First-principles data

compound & symmetry & system & theory & remark & result \\
\hline
wet-etch step in which HCl in water breaks the Y-O bond of the Y$_{2}$O$_{3}$ cluster model YF$_{2}$(H$_{2}$O)-OY(OH)$_{2}$(H$_{2}$O) & - & 3 additional explicit water molecules, 1 M preassociated etchant, incoming ligand binds to the metal first & r2SCAN-D4/SMD//B3LYP-D4 & this method missed its lab check; includes the metal's uptake of water; the metal may hold too few waters; forms with a further bridge, which can be much lower, were left out & Gibbs energy of the reactant complex relative to the separated reactants (25 °C) -129.3 kJ/mol; Gibbs energy of the first transition state relative to the separated reactants (Y-Cl forms, 25 °C) -109.8 kJ/mol; Gibbs energy of the intermediate relative to the separated reactants (with the bond whole and a new group other than water on the metal, 25 °C) -117.6 kJ/mol; Gibbs energy of the product complex relative to the separated reactants (25 °C) -91.4 kJ/mol \\
AlHCl2 adsorbed on Al/Ir-terminated IrAl(110) & - & - & detailed balance with unit sticking on optB88-vdW//rev-vdW-DF2 & the same calculation in rev-vdW-DF2 missed its lab check on binding energies; a bond is so stretched that an adsorbate may be little more than its pieces & log10 of the desorption rate constant in s⁻¹ (200 °C) -14.0; log10 of the desorption rate constant in s⁻¹ (300 °C) -8.7; log10 of the desorption rate constant in s⁻¹ (400 °C) -5.0 \\
a (001) superlattice of anatase TiO2 and GeO2 & - & 1 and 1 cation planes in turn, stress-free, space group I-4m2, the ideal anatase cell's axes a ≤ b, single domain at 0 K and fixed strain & PBEsol & the same calculation in r2SCAN+rVV10 missed its lab check & permittivity between fields of ±1 MV/cm (normal to the layers) 13.1; polarization induced by 1 MV/cm (normal to the layers) 1.08 μC/cm²; energy density stored at 1 MV/cm (normal to the layers) 0.54 J/cm³ \\
gas-phase ion-pair formation e⁻ + HfI(NMe2)3 → Hf(NMe2)3⁺ + I⁻ + e⁻ & - & - & r2SCAN-D4//ωB97X-D3(BJ) & not checked against measurements & thermochemical threshold energy at 0 K 6.48 eV \\
AlScAg$_{2}$ & Fm$\bar{3}$m & (001) single crystal, transport along [110], fully diffuse surface scattering (p = 0) & r2SCAN + a Boltzmann size-effect model & not checked against measurements; its bulk resistivity comes from a calculation that missed its lab check & thin-film resistivity at 295 K (5 nm thick) 27.0 μΩ cm; thin-film resistivity at 295 K (10 nm thick) 22.2 μΩ cm; thin-film resistivity at 295 K (20 nm thick) 19.7 μΩ cm \\
pseudomorphic Ta/Pd(110) & - & 2 ML & r2SCAN+rVV10 & the program warned about an electronic state; the slab's magnetism may be an artefact & work function 4.27 eV; shortest distance from the first layer to substrate Pd 2.73 Å; Bader charge per atom of the first layer 0.70 e; magnitude of the top layer's Hirshfeld spin moment per atom 0.40 μB; top layer's d-band centre relative to the Fermi level 0.99 eV \\
gas-phase electron-impact dissociative ionization GaHI + e⁻ → H⁺ + GaI + 2e⁻ & - & - & ωB97M-V//ωB97X-D3(BJ) & not checked against measurements & thermochemical threshold energy at 0 K 14.48 eV \\
4H-silicon carbide & P6$_{3}$mc & interstitial H next to Ge at the Si position, 4H polytype, charge 0, spin 1/2, on the quasi-cubic site of Si, about Cs symmetry, nucleus: H with 3 Si at 1.93 to 1.95 Å and 3 C at 2.09 to 2.12 Å, part of the defect and with the most spin & HSE06 & this charge is never the stable one & principal ¹H hyperfine value (smallest in size) 1061 MHz; principal ¹H hyperfine value (middle in size) 1062 MHz; principal ¹H hyperfine value (largest in size) 1062 MHz \\
gaseous Ni(C2H4)⁻ & - & doublet, anion of: (ethylene)nickel & ωB97X-D3(BJ) & more diffuse functions might bind the anion more & Ni-C distance (center to ligand) 1.903 Å \\
bare cobalt(0001) & - & HfCl4 adsorbed on a full inhibitor layer of butanal (bound by butanal → C4H7O* + ½ H2; 6.1 per nm²), supercell area of 1.47 nm² & transition-state theory on optB88-vdW//r2SCAN+rVV10 & not checked against measurements; with estimated vibrations & log10 of the rate constant of molecular desorption in s⁻¹ (150 °C) 12.2 \\
porous organosilicate glass (SiCOH) with two methyl groups to three Si (modelled as Si27C18O45H54) & - & reaction Si-O + H2O → Si-OH + H-O of one molecule with one Si-O bond, at one 1.63 Å bond picked as typical, with the attacked Si bonded to 3 O and 1 C, and the leaving O to 2 Si at an angle of 133° to the bond & r2SCAN+rVV10 & this method missed its lab check on reaction energies; the glass is a bond-switching model & reaction energy (from the free gas and the empty glass, negative if favourable) -0.04 eV \\
bare tungsten(110) & - & reaction Ru(tmm)(CO)3 → Ru(tmm)(CO)2* + CO* (Ru(tmm)(CO)3 = tricarbonyl(trimethylenemethane)ruthenium) at a full inhibitor layer of pyridine (bound by pyridine → C5H4N* + ½ H2; 4.7 per nm²), supercell area of 1.48 nm² & r2SCAN+rVV10 & not checked against measurements; the inhibitors move aside, over an unknown barrier & reaction energy (from the separated reactants to the adsorbed products) -0.06 eV \\